{"formula": "ZnIr2Co", "sg": "R3m", "xc": "r2SCAN", "mean Bader charge (Co) [e]": 0.47, "mean Bader charge (Ir) [e]": -0.47, "mean Bader charge (Zn) [e]": 0.46}
{"formula": "La4CoBi", "sg": "C2/m", "xc": "r2SCAN", "mean Bader charge (La) [e]": 0.79, "mean Bader charge (Co) [e]": -1.45, "mean Bader charge (Bi) [e]": -1.72}
{"formula": "ReNaF8", "sg": "P4/nmm", "xc": "r2SCAN", "mean Bader charge (Na) [e]": 0.95, "mean Bader charge (Re) [e]": 3.54, "mean Bader charge (F) [e]": -0.56}
{"formula": "Y15C19", "sg": "P4/mnc", "xc": "r2SCAN", "mean Bader charge (Y) [e]": 1.81, "mean Bader charge (C) [e]": -1.43}
{"formula": "Pd3Ta4Se12", "sg": "C2/m", "xc": "r2SCAN+rVV10", "mean Bader charge (Pd) [e]": -0.02, "mean Bader charge (Ta) [e]": 1.80, "mean Bader charge (Se) [e]": -0.60}
{"formula": "NbPdB", "sg": "Cmcm", "xc": "r2SCAN", "mean Bader charge (Nb) [e]": 1.45, "mean Bader charge (Pd) [e]": -0.60, "mean Bader charge (B) [e]": -0.85}
{"formula": "Ni19Y5", "sg": "R-3m", "xc": "r2SCAN", "mean Bader charge (Y) [e]": 1.64, "mean Bader charge (Ni) [e]": -0.43}
{"formula": "Pt2ZnGa", "sg": "P4/mmm", "xc": "r2SCAN", "mean Bader charge (Pt) [e]": -0.75, "mean Bader charge (Zn) [e]": 0.69, "mean Bader charge (Ga) [e]": 0.80}
{"formula": "AlPt5Ti", "sg": "P4/mmm", "xc": "r2SCAN", "mean Bader charge (Ti) [e]": 1.71, "mean Bader charge (Pt) [e]": -0.79, "mean Bader charge (Al) [e]": 2.21}
{"formula": "Ti4Fe5Al", "sg": "P4/mmm", "xc": "r2SCAN", "mean Bader charge (Ti) [e]": 1.30, "mean Bader charge (Fe) [e]": -1.38, "mean Bader charge (Al) [e]": 1.70}
{"formula": "LiRbTeI6", "sg": "P312", "xc": "r2SCAN+rVV10", "mean Bader charge (Rb) [e]": 0.83, "mean Bader charge (Li) [e]": 0.90, "mean Bader charge (Te) [e]": 0.95, "mean Bader charge (I) [e]": -0.45}
{"formula": "Rh6SrGeSb3", "sg": "P-6m2", "xc": "r2SCAN", "mean Bader charge (Sr) [e]": 1.35, "mean Bader charge (Rh) [e]": -0.42, "mean Bader charge (Ge) [e]": 0.43, "mean Bader charge (Sb) [e]": 0.24}
{"formula": "Mg9CaSr2", "sg": "R-3m", "xc": "r2SCAN", "mean Bader charge (Sr) [e]": 1.18, "mean Bader charge (Ca) [e]": 1.34, "mean Bader charge (Mg) [e]": -0.41}
{"formula": "Hf4AlN3", "sg": "P6_3/mmc", "xc": "r2SCAN", "mean Bader charge (Al) [e]": -0.83, "mean Bader charge (Hf) [e]": 1.70, "mean Bader charge (N) [e]": -1.99}
{"formula": "TiGa2CoO6", "sg": "R3", "xc": "r2SCAN+U", "mean Bader charge (Co) [e]": 1.42, "mean Bader charge (Ga) [e]": 2.00, "mean Bader charge (Ti) [e]": 2.38, "mean Bader charge (O) [e]": -1.30}
{"formula": "Au2La", "sg": "P6/mmm", "xc": "r2SCAN", "mean Bader charge (La) [e]": 1.67, "mean Bader charge (Au) [e]": -0.84}
{"formula": "SnIn10S14", "sg": "Pm", "xc": "r2SCAN", "mean Bader charge (In) [e]": 1.25, "mean Bader charge (Sn) [e]": 1.10, "mean Bader charge (S) [e]": -0.97}
{"formula": "BiLa2CaN", "sg": "P4/mmm", "xc": "r2SCAN+rVV10", "mean Bader charge (Ca) [e]": 1.30, "mean Bader charge (La) [e]": 1.27, "mean Bader charge (Bi) [e]": -1.93, "mean Bader charge (N) [e]": -1.91}
{"formula": "Zn6AuPd3", "sg": "P2_1/m", "xc": "r2SCAN", "mean Bader charge (Pd) [e]": -0.53, "mean Bader charge (Au) [e]": -0.68, "mean Bader charge (Zn) [e]": 0.38}
{"formula": "PuHfO3", "sg": "Pnma", "xc": "r2SCAN+U", "mean Bader charge (Pu) [e]": 1.65, "mean Bader charge (Hf) [e]": 2.60, "mean Bader charge (O) [e]": -1.42}
{"formula": "ScBi2Li3S6", "sg": "C2/m", "xc": "r2SCAN", "mean Bader charge (Li) [e]": 0.91, "mean Bader charge (Bi) [e]": 1.39, "mean Bader charge (Sc) [e]": 1.89, "mean Bader charge (S) [e]": -1.23}
{"formula": "AlLa2", "sg": "P-62m", "xc": "r2SCAN", "mean Bader charge (La) [e]": 0.86, "mean Bader charge (Al) [e]": -1.71}
{"formula": "La2CoGeO6", "sg": "R-3", "xc": "r2SCAN+U", "mean Bader charge (La) [e]": 2.16, "mean Bader charge (Co) [e]": 1.40, "mean Bader charge (Ge) [e]": 2.51, "mean Bader charge (O) [e]": -1.37}
{"formula": "Al5Co2", "sg": "P6_3/mmc", "xc": "r2SCAN", "mean Bader charge (Co) [e]": -4.02, "mean Bader charge (Al) [e]": 1.61}